Computed values

Within r2SCAN, MnPd8Zn2 [Immm] is found to have an enthalpy of formation of -0.33 eV per atom.
Within r2SCAN, AgBi6O4(PO4)4 [P-1] is found to have an enthalpy of formation of -1.85 eV per atom.
Within r2SCAN+U, Bi5MnFe4O15 [P1] is found to have an enthalpy of formation of -1.56 eV per atom.
Rb3Na2PbF9 [P-3m1] was studied in r2SCAN, where its enthalpy of formation equals -2.73 eV per atom.